Computed values

rhombohedral InSc3O6 (R3, rhombohedral)
functional: DFT-PBEsol
calculated band gap Eg: 3.9 eV

hexagonal Na6GeSe (P-6m2, hexagonal), neutral Vac_{Na} (9-fold site), 24-site supercell, all Δμ = 0 relative to the elemental phases
functional: DFT (r2SCAN)
remark: doubtful: it includes the strain energy of another functional's geometry
defect formation energy: 0.8 eV

Mn3Pd2Au (Cmmm), (010) surface, 6.0 Å film
functional: DFT-PBEsol
nearest-neighbor distance averaged over all atoms: 2.685 Å
z_max − z_min of the slab's atomic positions: 4.277 Å
closest atom–atom distance: 2.655 Å

rhombohedral chromium trifluoride (R-3c, rhombohedral), neutral H_{i}, 32-atom supercell, Cr-rich conditions
functional: BLYP
remark: doubtful: it includes the strain energy of another functional's geometry
defect formation energy: 1.4 eV

cubic strontium zirconium oxide
functional: DFT-PBEsol
largest normal-mode wavenumber at the simulation cell's Brillouin-zone center: 850.6 cm^-1

CsBrF (I4/mmm), (110) surface, 12.1 Å film
functional: HSE06@PBE
E_vac − E_CBM: 2.7 eV

AlGaO3 (R3c)
functional: DFT-PBEsol
enthalpy of formation: -2.5 eV/atom

orthorhombic platinum monosilicide, (100)-oriented surface, 13.9-Å-thick slab
functional: DFT (r2SCAN)
surface energy: 1.6 J m⁻²